We ran r²SCAN on Hf3GaC (Cmcm) and found that its resistivity times mean free path along worst axis is 28.0 ×10⁻¹⁶ Ω m².

When Ti3Nb2Rh2 (I4/mmm) is calculated with r²SCAN, the resistivity times mean free path along worst axis is 37.8 ×10⁻¹⁶ Ω m².

When SrIrIn6 (P4/mmm) is calculated with r²SCAN, the resistivity times mean free path along worst axis is 24.1 ×10⁻¹⁶ Ω m².

When Au8Ga2Si (C2/m) is calculated with r²SCAN, the resistivity times mean free path along worst axis is 18.4 ×10⁻¹⁶ Ω m².

We ran r2SCAN+rVV10 on In3Ga2Bi4 (C2/m) and found that its resistivity times mean free path along worst axis is 23.9 ×10⁻¹⁶ Ω m².

We ran r²SCAN on Sc2RuB6 (Pbam) and found that its resistivity times mean free path along worst axis is 104 ×10⁻¹⁶ Ω m².

When ZrAl3 (Pmmn) is calculated with r²SCAN, the resistivity times mean free path along worst axis is 35.9 ×10⁻¹⁶ Ω m².

We ran r²SCAN on LaNiGa3 (I-4m2) and found that its resistivity times mean free path along worst axis is 14.6 ×10⁻¹⁶ Ω m².

When TaW2 (Cmcm) is calculated with r²SCAN, the resistivity times mean free path along worst axis is 13.4 ×10⁻¹⁶ Ω m².

We ran r²SCAN on La4RhPt2 (C2/m) and found that its resistivity times mean free path along worst axis is 21.9 ×10⁻¹⁶ Ω m².

When Sr2PtCu (P21/m) is calculated with r²SCAN, the resistivity times mean free path along worst axis is 44.1 ×10⁻¹⁶ Ω m².

When BaTaP (P4/nmm) is calculated with r2SCAN+rVV10, the resistivity times mean free path along worst axis is 100 ×10⁻¹⁶ Ω m².